| Crystal | Case | Theory | Remark | Result |
|---|---|---|---|---|
| the aqueous cleavage of the Si-O bond of Si(OH)3-OSiH3 (a cluster model of SiO2) by NH2OH (by its O) | 3 further explicit waters, etchant at 1 mol/L, associative path | ωB97M-V/C-PCM//B3LYP-D4 | this method missed its lab check; the change with temperature is unreliable | log10 of the per-bond transition state theory rate in s⁻¹ at 80 °C in 1 M etchant -2.0 |
| the aqueous oxidation of the Ge-H bond of GeH(GeH3)2-H (a cluster model of germanium) by HO2⁻ | 3 further explicit waters, etchant at 1 mol/L, one-step oxidation | ωB97M-V/C-PCM//B3LYP-D4 | this method missed its lab check; the change with temperature is unreliable; B3LYP-D4 and ωB97M-V disagree, so the saddle may be misplaced; probably too high, as this functional overestimates saddles with a long O-O bond; ωB97M-V's barriers for Ge and SiGe are far above those from measured etch rates | log10 of the per-bond transition state theory rate in s⁻¹ at 80 °C in 1 M etchant -9.5 |
| aqueous cleavage of the Ga-N bond of [Ga(OH)3-NH2]⁻ (a cluster model of GaN in an alkali) by HF with H3O⁺ | extra explicit H2O: 3, etchant: 1 mol/L, preassociated, pathway: metal binds incoming ligand first | r2SCAN-D4/SMD//B3LYP-D4 | this method missed its lab check; the change with temperature is unreliable; the metal has fewer neighbors than in many solids, so may react far more easily than its film; the metal may hold too few waters; ωB97M-V's barriers on metals are below measured ones | log10 of the per-bond transition state theory rate in s⁻¹ at 80 °C with 1 M preformed etchant complex 7.9 |
| HF2⁻-induced splitting of GeH2(OH)-SiH3 (SiGe model cluster) at its Ge–Si bond under aqueous conditions | microsolvated by 3 additional H2O, c(etchant) = 1 mol/L, direct path without an adduct | LC-ωPBE-D3(BJ)/SMD//B3LYP-D4 | this method missed its lab check; the change with temperature is unreliable; ωB97M-V's barriers for Ge and SiGe are far above those from measured etch rates | log10 of the per-bond transition state theory rate in s⁻¹ at 80 °C in 1 M etchant -12.4 |
| Si–O bond cleavage in SiH2(OSiH3)–OSiH3 (HSQ cluster model) by HF in aqueous solution | microsolvated by 3 extra waters, 1 mol/L etchant, associative route | DLPNO-CCSD(T)/CBS//B3LYP-D4 plus ωB97M-V/SMD solvation | this method missed its lab check; the change with temperature is unreliable | log10 of the per-bond transition state theory rate in s⁻¹ at 80 °C in 1 M etchant 1.6 |
| aqueous cleavage of the Si-O bond of Si(OH)2-O in the ring Si(OH)2O(Si(OH)2O)3 (a cluster model of SiO2) by F⁻ | microsolvated by 3 extra waters, 1 mol/L etchant, associative route | LC-ωPBE-D3(BJ)/SMD//B3LYP-D4 | this method missed its lab check; the change with temperature is unreliable | log10 of the per-bond transition state theory rate in s⁻¹ at 80 °C in 1 M etchant 4.2 |
| hydrolysis of Si(OH)3–OSi(OH)3 (a cluster mimicking SiO2) at the Si–O bond promoted by H3PO4(aq) | microsolvated by 3 extra waters, 1 mol/L etchant, associative route | LC-ωPBE-D3(BJ)/SMD//B3LYP-D4 | this method missed its lab check; the change with temperature is unreliable; a lower path may exist | log10 of the per-bond transition state theory rate in s⁻¹ at 80 °C in 1 M etchant -2.4; log10 of the per-bond transition state theory rate in s⁻¹ at 160 °C in 1 M etchant -1.8 |
| the aqueous cleavage of the Sc-O bond of Sc(OH)2(H2O)-OSc(OH)2(H2O) (a cluster model of Sc2O3) by HF with H3O⁺ | 3 further explicit waters, etchant at 1 mol/L, its parts already together, a path on which the metal first binds the new group | LC-ωPBE-D3(BJ)/SMD//B3LYP-D4 | this method missed its lab check; the change with temperature is unreliable; the metal has fewer neighbors than in many solids, so may react far more easily than its film; the metal may hold too few waters; ωB97M-V's barriers on metals are below measured ones; forms with a further bridge, which can be much lower, were left out | log10 of the per-bond transition state theory rate in s⁻¹ at 80 °C with 1 M preformed etchant complex 4.5 |
| aqueous oxidation of the Si-H bond of Si(OSiH3)2(SiH3)-H (a cluster model of silicon's native oxide) by H2O2 | explicit solvation by 3 extra waters, 1 molar etchant, oxidation in more than one elementary step | r2SCAN-D4/SMD//B3LYP-D4 | this method missed its lab check; the change with temperature is unreliable | log10 of the per-bond transition state theory rate in s⁻¹ at 80 °C in 1 M etchant 2.1 |
| reaction of aqueous OH⁻ with the arsenic-doped oxide model cluster Si(OH)3-OAs(OH)2 that breaks the Si–O bond | microsolvated by 3 extra waters, 1 mol/L etchant, associative route | ωB97M-V/C-PCM//B3LYP-D4 | this method missed its lab check; the change with temperature is unreliable | log10 of the per-bond transition state theory rate in s⁻¹ at 80 °C in 1 M etchant 6.4 |
| wet-etch reaction in which liquid water breaks the Si-Si bond of silicon modeled as a Si(SiH3)2(OH)-SiH3 cluster | microsolvated by 4 additional waters, in pure water, associative channel | r2SCAN-D4/SMD//B3LYP-D4 | this method missed its lab check; the change with temperature is unreliable | log10 k (Eyring, per bond, k in s⁻¹, 80 °C, pure water) -2.6; log10 k (Eyring, per bond, k in s⁻¹, 160 °C, pure water) -1.5 |
| HF2⁻-induced splitting of YF2(H2O)-OY(OH)2(H2O) (Y2O3 model cluster) at its Y–O bond under aqueous conditions | 3 additional explicit water molecules, 1 M etchant, pathway in which the metal first binds the incoming group | r2SCAN-D4/SMD//B3LYP-D4 | this method missed its lab check; the change with temperature is unreliable; rough, as its top isn't a saddle; the metal has fewer neighbors than in many solids, so may react far more easily than its film; the metal may hold too few waters; ωB97M-V's barriers on metals are below measured ones; forms with a further bridge, which can be much lower, were left out | log10 of the per-bond transition state theory rate in s⁻¹ at 80 °C in 1 M etchant 7.6 |
| reaction in which HF, acting with the H3O⁺ cation, splits the Zr–O bond of Zr(OH)3–OSi(OH)3 (a cluster model of zirconium silicate) in water | extra explicit H2O: 3, etchant: 1 mol/L, preassociated, pathway: metal binds incoming ligand first | r2SCAN-D4/SMD//B3LYP-D4 | this method missed its lab check; the change with temperature is unreliable; the metal has fewer neighbors than in many solids, so may react far more easily than its film; the metal may hold too few waters; ωB97M-V's barriers on metals are below measured ones; forms with a further bridge, which can be much lower, were left out | log10 of the per-bond transition state theory rate in s⁻¹ at 80 °C with 1 M preformed etchant complex 3.9 |
| the aqueous cleavage of the Zn-O bond of Zn(OH)(H2O)2-OIn(OH)2(H2O) (a cluster model of an oxide of In, Ga, Zn or Sn, such as IGZO or ITO) by H2O2 (keeping its O-O bond) | 3 further explicit waters, etchant at 1 mol/L, a path on which the metal first binds the new group | r2SCAN-D4/SMD//B3LYP-D4 | this method missed its lab check; the change with temperature is unreliable; the metal has fewer neighbors than in many solids, so may react far more easily than its film; the metal may hold too few waters; ωB97M-V's barriers on metals are below measured ones; forms with a further bridge, which can be much lower, were left out | log10 of the per-bond transition state theory rate in s⁻¹ at 80 °C in 1 M etchant 8.4 |
| aqueous cleavage of the Si-O bond of Si(OSiH3)2(CH3)-OSiH3 (a cluster model of a low-k organosilicate) by water (helped by F⁻) | microsolvated by 3 extra waters, 1 mol/L etchant, associative route | ωB97M-V/C-PCM//B3LYP-D4 | this method missed its lab check; the change with temperature is unreliable | log10 of the per-bond transition state theory rate in s⁻¹ at 80 °C in 1 M etchant -3.2 |
| peracetic acid oxidation of the Ge-H bond of the germanium model cluster Ge(GeH3)F2-H in water | one-step oxidation, [etchant] = 1 M, 3 extra explicit H2O | PBE0-D3(BJ)/SMD//B3LYP-D4 | this method missed its lab check; the change with temperature is unreliable; B3LYP-D4 and ωB97M-V disagree, so the saddle may be misplaced; ωB97M-V's barriers for Ge and SiGe are far above those from measured etch rates | log10 of the per-bond transition state theory rate in s⁻¹ at 80 °C in 1 M etchant -4.5 |